Simulation summary

When a surface O atom (bonded to Hf, and to Mo of the adsorbate; 0.7 Å above the adsorbate-free surface's top heavy atom) beside the adsorbed product of the step O-MoF5* + H2O → O-MoF4(OH)* + HF (earlier: MoF6 binds at O-H and loses F as HF) on hydroxylated (-111) surface of monoclinic HfO2 with 2.3 terminal and 2.3 bridging OH groups per nm² (at a coverage of 0.76/nm²) is calculated with r2SCAN ΔSCF on r2SCAN+rVV10 geometries (remark: its lab check passed, but had no case like this; the product may have lower forms; less sure, as electrons probably drifted into a level that the hole pulls down), the O 1s XPS binding energy referred to the vacuum level of the surface before adsorption and calibrated to a single measured peak is 537.03 eV, the ΔE_B(O 1s) relative to the substrate line is 1.82 eV and the ΔBE_final(O 1s) vs. substrate peak is -0.23 eV.